DFT results

m-HfO2(-111) surface, modified from bare by replacing O with 2 Cl (3.1 nm⁻²), recoil ejection of HfCl from the surface, kick along the outward normal to the group HfCl as a whole with ligands that it shared with its neighbours, which has 4 Hf-O, 1 Hf-Cl and 1 Cl-Hf bonds to the surface and whose Hf lies 2.33 Å below the highest atom, 1.31 nm² cell at 0 K by DFT (r2SCAN) → average Hf-O bond length to the surface before the kick 2.03 Å, hafnium–chlorine bond length to the surface before the kick 2.75 Å, chlorine–hafnium bond length to the surface before the kick 2.62 Å, intragroup Hf-Cl bond length before the kick 2.52 Å, total Bader charge of the group before recoil 1.89 e, pre-recoil Bader charge Q_B of the Hf that receives the kick 2.54 e